Computed values

formula	symmetry	case	functional	remark	result
reaction Co(iPr-dad)2(g) + 2/3 Si3H8(g) → CoSi2(s) + 2 iPr-dad(g) + 8/3 H2(g)	-	iPr-dad: 1,4-diisopropyl-1,4-diazabutadiene	ωB97M-V with measured sublimation enthalpies and rev-vdW-DF2's formation energy of the solid	this method missed its lab check	reaction enthalpy at 298 K -1.52 eV
pristine Ag(111)	-	ordered monolayer of the sulfonic acid C8H18O3S (R-SO3H → RSO3* + ½ H2, R = octyl), 3.47 molecules/nm², 1 per cell	optB88-vdW on rev-vdW-DF2 geometries	this kind of calculation missed its lab check; such changes were mostly too negative; noisy by about 0.05 eV	change in work function on coating -0.85 eV
exit-channel complex of the gas-phase protolysis Zr(N(CH<sub>3</sub>)<sub>2</sub>)4 + N<sub>2</sub>H<sub>4</sub> ⟶ Zr(N(CH<sub>3</sub>)<sub>2</sub>)3(NH<sub>2</sub>NH) + HN(CH<sub>3</sub>)<sub>2</sub>	-	multiplicity: singlet	PBE0-D3(BJ)//ωB97X-D3(BJ)	not checked against measurements	enthalpy at 298 K relative to the separated reactants -77.6 kJ/mol
5-atom copper cluster adsorbed on the α-cristobalite SiO<sub>2</sub>(101) surface bearing 2.4 trimethylsiloxy and 2.4 OH groups per nm²	-	unreacted with the surface	GGA-PBEsol	the same calculation in r2SCAN+rVV10 missed its lab check; may include a change of the surface itself; an atom lies within the surface; the flat form isn't level	energy of the heaped or upright form less the flat-lying form -0.68 eV
gaseous Cu(NEtMe)	-	name: (ethylmethylamido)copper	G0W0@ωB97X-D3(BJ)//ωB97X-D3(BJ)	not checked against measurements	binding energy of occupied level 13 (counted from the highest, with levels of like energy grouped) 18.7 eV; binding energy of occupied level 14 (counted from the highest, with levels of like energy grouped) 20.7 eV; binding energy of occupied level 15 (counted from the highest, with levels of like energy grouped) 23.4 eV; binding energy of occupied level 16 (counted from the highest, with levels of like energy grouped) 26.4 eV
4H-SiC	P63mc	C on Si's site next to P on Si's site, on the quasi-cubic site of Si and the quasi-cubic site of Si, net spin 1 μB at charge 0 and 0 μB at charge -1	DD-r²SCAN	one charge is never the lowest (negative U); such values missed their lab check	emission width at 0 K (hole capture at charge -1) 0.65 eV
reaction Cu(P(CH3)3)(Cp)* → Cu(P(CH3)3)* + (Cp)* on Al/Cu-terminated θ-CuAl2(101)	-	-	optB88-vdW//rev-vdW-DF2	this method puts whole depositions too far uphill; a bond is so stretched that an adsorbate may be little more than its pieces	reaction energy (each species adsorbed separately) -0.83 eV
bixbyite In<sub>2</sub>O<sub>3</sub>	Ia-3, No. 206	Zn<sub>In</sub>–Zn<sub>In</sub> pair, charge -1, spin 1/2, on the In site with 6 O at a mean 2.18 Å and the In site with 6 O at a mean 2.19 Å, about C1 symmetry, nucleus: In with 6 O at 2.15 to 2.26 Å, 4.06 Å from the atom with the most spin	PBEsol on HSE06 geometries	this charge is never the stable one	quadrupole coupling eQVzz/h of ¹¹⁵In -113 MHz; net spin on the atom (in its Voronoi cell) -0.001 electrons
amorphous indium gallium zinc oxide with an atomic ratio of In:Ga:Zn = 1:1:2	-	O atom (bonded to 2 In and 2 Zn; to 2 In and 1 Zn without the defect; 2.75 Å from the defect) at an O vacancy holding two H (charge 0; as two H on metals; the missing O was bonded to 1 In, 1 Ga and 2 Zn; nearest metals In at 2.1 Å, Zn at 2.1 Å, Zn at 2.1 Å, Ga at 2.5 Å and Zn at 3.4 Å)	r²SCAN	not checked against measurements; a learned potential made the glass; with the core hole its sign may differ	initial-state O 1s binding-energy shift (relative to its element's mean in the defect-free film) 0.11 eV; initial-state O 1s binding-energy shift (relative to the same atom without the defect) 0.25 eV
5-atom Fe nucleus on a Cu(100) substrate	-	most stable three-dimensional or standing geometry	r²SCAN+rVV10	-	shortest Fe-Fe distance within the cluster 2.39 Å; shortest distance to a surface Cu atom 2.51 Å; net Bader charge on the cluster 0.82 e; net Hirshfeld spin moment on the cluster 15.7 μB; adhesion energy against the free cluster frozen in this shape (positive if bound) 8.64 eV
HfSiO4	I41/amd	Al on Si's site next to P on Si's site, charge +1, spin 1/2, about Cs symmetry, nucleus: Al with 4 O at 1.70 to 1.81 Å, part of the defect, 1.81 Å from the atom with the most spin	DD-PBE0 on HSE06 geometries	the sign means little, as η is near 1	quadrupole coupling eQVzz/h of ²⁷Al 13.3 MHz
H–P bond scission of PH* to H* + P* over the Al termination of Ni<sub>2</sub>Al<sub>3</sub>(10-11)	-	-	harmonic transition-state theory on r²SCAN+rVV10//rev-vdW-DF2	the same calculation in rev-vdW-DF2 missed its lab check on barriers	log10 of the forward rate constant in s⁻¹ (200 °C) 10.1; log10 of the forward rate constant in s⁻¹ (300 °C) 10.6; log10 of the forward rate constant in s⁻¹ (400 °C) 10.9; log10 of the backward rate constant in s⁻¹ (300 °C, per site at unit coverages) 0.3
cubic TaN(100) + 7.8 H/nm² (adsorbed on the bare surface)	-	in-plane supercell area: 0.77 nm2	r²SCAN+rVV10	a rebuilt layer, which a real surface needn't reach; from a provisional projection; r2SCAN+rVV10's magnetism here may be an artefact; the starting surface has a lower form	mean ICOHP of the intact back bonds to N before the modification (lifted surface Ta bonded to 3 H of the added atoms) -2.75 eV; mean ICOHP of the intact back bonds to N after the modification (lifted surface Ta bonded to 3 H of the added atoms) -4.34 eV
the gas-phase dissociative electron attachment e⁻ + SbCl3(NHMe2) → SbCl2(NHMe2) + Cl⁻	-	-	PBE0-D3(BJ)//ωB97X-D3(BJ)	not checked against measurements	thermochemical threshold energy at 0 K -0.03 eV
solid C10H24B2N4 (SMILES CN(C)B(C#CB(N(C)C)N(C)C)N(C)C)	-	molecular crystal, space group P-1, 4 formula units per primitive cell	rev-vdW-DF2	this method missed its lab check on differences between like compounds; this functional's sublimation energies depend on the pseudopotentials	static sublimation energy (no vibrations) 126.0 kJ/mol; sublimation enthalpy at 298 K (estimated as the static energy minus 2RT) 121.0 kJ/mol; energy to separate the crystal into unrelaxed molecules 129.4 kJ/mol; energy change of a free molecule on relaxing from its shape in the crystal -3.5 kJ/mol
clean β-Ga<sub>2</sub>O<sub>3</sub>(010) slab	-	F atom (bonded to Ga of the surface) of reacted hexafluorobutadiene (split into F (on Ga) and C4F5 (on Ga and O)), adsorption density 0.73 nm⁻²	PBEsol ΔSCF on r²SCAN+rVV10 geometries	not checked against measurements; the surface is metastable, as it has a lower form; other products may be lower	core-level F 1s binding-energy shift (relative to F bonded to C in gaseous C4F6, F-C 1.31 Å) -4.88 eV
Mg substituting for Al at the Σ3 (111)[1-10] symmetric tilt grain boundary in CsCl-type NiAl	-	7.04 solute atoms per nm²	PBEsol + Landauer transport	the same calculation in r2SCAN missed its lab check on pure metals' clean boundaries; may not be converged	specific resistance added to the clean boundary's 0.617 fΩ m²; specific resistance 1.30 fΩ m²; mean electron reflection probability 58.4 %; Landauer conductance per area 0.4506 ×10¹⁵ S/m²
m-HfO<sub>2</sub>	-	Lu<sub>Hf</sub>–Li<sub>i</sub> pair, charge +1, spin 1/2, about C1 symmetry, nucleus: O with 3 Hf at 2.06 to 2.14 Å, 2.65 Å from the atom with the most spin	DD-PBE0 on HSE06 geometries	-	isotropic ¹⁷O hyperfine coupling a -6.25 MHz; axial ¹⁷O hyperfine coupling b (A∥ = a + 2b) -10.5 MHz; quadrupole coupling eQVzz/h of ¹⁷O 0.82 MHz; net spin on the atom (in its Voronoi cell) 0.059 electrons
zinc-blende Si<sub>0.5</sub>Ge<sub>0.5</sub>	F-43m, No. 216	Ag<sub>Si</sub>, an ordered alloy, charge +1, spin 1, about Cs symmetry, nucleus: Ge with 3 Si at 2.38 to 2.39 Å and 1 Ag at 2.52 Å, with the most spin	r²SCAN on HSE06 geometries	-	net spin on the atom (in its Voronoi cell) 0.262 electrons
intermediate 2 for H2O2 oxidation of the Al-P bond of AlCl2(H2O)-PH2 (AlP cluster model) in aqueous solution	-	3 further explicit waters, etchant at 1 mol/L, multistep oxidation; at this point: with the bond whole and a new group other than water on the metal	B3LYP-D4/C-PCM	-	Al-P distance (bond to the leaving group) 2.590 Å
InGaZnO<sub>4</sub> quenched into the amorphous state at 270 K ps⁻¹	-	O atom (neighbours Zn at 2.03 Å (which has 5 O), In at 2.05 Å (6 O), In at 2.14 Å (4 O); 3.57 Å from the defect) at an O vacancy with one H 3.0 Å away (charge -1; as H on metal; the missing O was bonded to 1 In, 1 Ga and 1 Zn; the metals nearest to the vacant site are Zn at 1.6 Å, In at 2.0 Å, Ga at 2.5 Å, Zn at 3.1 Å and Zn at 3.5 Å)	r²SCAN	such values missed their lab check; a learned potential made the glass; it may ionize in a larger cell; metals trap two of the electrons, and in HSE06 such forms are almost never as stable as charge +1; includes a lasting rearrangement of the glass	quadrupole coupling C_Q of ¹⁷O 5.28 MHz; field-gradient asymmetry η 0.09
a shorted capacitor of wurtzite Al0.86Sc0.14N (0001) between N-ended MoN(0001) electrodes	-	8 cation planes thick, ordered alloy with zigzag chains of the rarer cation, NiAs-type MoN strained to fit the film, abrupt single-domain model	PBEsol on r²SCAN+rVV10 geometries	the same calculation in r2SCAN+rVV10 missed its lab check; an electrode reconstructed; sensitive to spin; includes any change in the interface's bonding	change in the electron barrier on polarization switching (pointing away from the electrode minus toward it) -0.68 eV
combined attack of H<sub>3</sub>PO<sub>4</sub>(aq) and H<sub>3</sub>O⁺(aq) that cleaves the Si–N bond in silicon nitride modeled as the cluster Si(NH<sub>2</sub>)<sub>2</sub>(OH)-NH<sub>2</sub>	-	3 more waters included explicitly, 1 mol dm⁻³ etchant with its components already associated, proceeds associatively	ωB97M-V/SMD//B3LYP-D4	this method missed its lab check; no saddle was found, so a constrained structure stands in for it	Gibbs energy of the first transition state relative to the separated reactants (Si-O forms, 25 °C) -21.1 kJ/mol
bare tetragonal SrTiO3(001), TiO2-ended	-	ordered monolayer of the phosphonic acid C10H6F17O3P (R-PO(OH)2 → RPO3H* + H*, R = 1H,1H,2H,2H-perfluorodecyl, H* on a surface anion), 2.2 molecules/nm², 2 per cell	rev-vdW-DF2	this kind of calculation missed its lab check; such changes were mostly too negative	change in work function on coating (the step in the vacuum level, with no band bending) -0.02 eV